formula	symmetry	system	functional	remark	magnetic moment per atom [μB per atom]	experiment
B2 NiMn	Pm-3m	on the lattice of NiTi	LDA+SOC	-	2.2	-
Ir2NbMoO8	Pm, no. 6	-	DFT (PBE)	doubtful	0.1	-
Mn3PO7	R3m, no. 160	-	DFT (r2SCAN)	-	1.1	-
MoSn3S8	R-3m, no. 166	-	RPBE	doubtful: the run may have ended in a false, metastable or unconverged electronic or spin state	0.0	-
CoCuAl	Pm	-	DFT (PBE)	-	0.2	-
full-Heusler Co2MnGe	-	-	DFT (PBE)	-	1.3	saturation moment per atom = 1.27 μB (low temperature compared to Tc, SQUID magnetometry)
TaCo2	Fd-3m, no. 227	lattice parameters set to TaRu2 values	DFT (PBE)	-	0.8	-
Na3AgMnO3	Cc, no. 9	-	DFT (r2SCAN)	-	0.0	-
Mn3Se2	P4mm	+2.25% shear strain between [100] and [001]	DFT (PBEsol)	-	1.2	-
GdCr6Ge6	P6/mmm, no. 191	-	PBE+U	-	0.5	-
Zr2VWSe8	-	atomically thin sheet, lattice parameters set to Zr2VWS8 values	DFT (r2SCAN)	doubtful	0.2	-
CdMnSeTe	Cm, no. 8	+0.75% uniaxial strain parallel to [100]	DFT (PBEsol)	-	0.0	-